Calculated properties

r²SCAN predicts that monoclinic MoV3O8 in #12 (biaxially strained by +1.5% in the (001) plane) has a net magnetic moment of 0.42 μB per atom. PBE+D4 gives trigonal InGa3N4 in #156 (-3% [0001] uniaxial strain) a volume of 12.2 Å³ per atom. B3LYP predicts that rock salt MgS in #225 (biaxially strained by -2% in the (001) plane) has a theoretical band gap of 4.17 eV. PET-OMAD-S (machine-learned potential) predicts that tetragonal Cs2ClBr in #123 (biaxially strained by +2.4% in the (001) plane) (remark: without LO-TO splitting) has a highest zone-center phonon frequency of 113 cm⁻¹. GFN1-xTB (tight binding) predicts that hexagonal W3MoSe8 in #187 (uniaxial ε_[11-20] = +3%, ε_⊥ = 0) has a hole mass (harmonic mean over directions) of 0.743 m_e, an energy relative to the unstrained cell of 8.243 meV/atom and a uniaxial stress, positive in tension of 4.436 GPa. rSCAN predicts that hexagonal Na2V3S6Te in #189 (remark: doubtful: it includes the strain energy of another functional's geometry) has a formation energy of -1.10 eV per atom. GGA-PBE gives tetragonal LaRu2P2 in #139 a density of states within about 0.2 eV of the Fermi level of 0.537 states/eV per atom. PET-MAD-S 1.6 (machine-learned potential) gives orthorhombic Ta2WCN2 in #38 a lowest optical phonon at the zone centre (negative if imaginary) of 142.3 cm⁻¹. GGA-PBEsol gives hexagonal Ni2AsBr in #187 a volume of 15.7 Å³ per atom. HSE06@PBE gives orthorhombic Pb2BiNbO6 in #25 (at p = 2 GPa) a theoretical band gap of 2.18 eV. r²SCAN gives monoclinic NiSn3O2F10 in #12 a net magnetic moment of 0.12 μB per atom. PET-OMat-S (machine-learned potential) predicts that cubic PdCoNi2 in #216 has a volume of 12.2 Å³ per atom.